* TiSiO<sub>4</sub> (titanium orthosilicate) in I4<sub>1</sub>/a, +1.5% uniaxial strain along [110]: r2SCAN meta-GGA (remark: doubtful) mean electron effective mass 3.66 m_e
* GaPb<sub>2</sub>BaO<sub>4</sub>F in I4/mcm: HSE06 hybrid DFT volume 15.6 Å³/atom